Calculations on intermetallic TiMoNiRu5 [Pmm2] with LDA yield a volume of 13.1 Å³ per atom.